Simulation summary

an isolated Pt adatom on Pt(100) was studied in r²SCAN+rVV10 (remark: this method missed its lab check on barriers), where its lowest hopping diffusion barrier equals 1.111 eV and its activation energy for adatom exchange with a surface atom equals 0.408 eV.
Within rev-vdW-DF2, an isolated Ru atom on TiN(111) precovered with 1 ML of NH at the next-layer N positions (remark: the same calculation in r2SCAN+rVV10 missed its lab check on barriers; the adatom is metastable, as it's lower once it enters or rearranges the surface; it may sink or react before it hops; it has partly or wholly broken a bond of the surface; an idealized termination) is found to have a lowest hopping diffusion barrier of 1.525 eV.
a lone zirconium adatom on monolayer MoS2 was studied in HSE06//r²SCAN+rVV10 (remark: the same calculation in r2SCAN+rVV10 missed its lab check on barriers; the adatom is metastable, as it's lower once it enters or rearranges the surface; it may sink or react before it hops; assumes that the spin changes freely along the path), where its lowest hopping diffusion barrier equals 0.663 eV.
Within RPBE, a chlorine adatom on copper (100) (remark: the same calculation in r2SCAN+rVV10 missed its lab check on barriers) is found to have a lowest hopping diffusion barrier of 0.004 eV.
an In adatom on bare InP(110) was studied in HSE06//r²SCAN+rVV10 (remark: the same calculation in r2SCAN+rVV10 missed its lab check on barriers), where its lowest hopping diffusion barrier equals 0.179 eV and its activation energy for surface diffusion by hopping, second-lowest-barrier direction equals 0.448 eV.
a molybdenum adatom on rhodium (111) was studied in RPBE (remark: the same calculation in r2SCAN+rVV10 missed its lab check on barriers), where its lowest hopping diffusion barrier equals 0.419 eV.
a single Ru atom adsorbed on W(110) precovered with a (2×1) half monolayer of O in threefold hollows was studied in r²SCAN+rVV10 (remark: this method missed its lab check on barriers; the adatom is metastable, as it's lower once it enters or rearranges the surface), where its lowest hopping diffusion barrier equals 1.088 eV.
the Ru monomer on a monolayer of Ta strained pseudomorphically to Mo(110) was studied in r²SCAN+rVV10 (remark: not checked against measurements; the added element's arrangement is assumed), where its lowest hopping diffusion barrier equals 0.708 eV.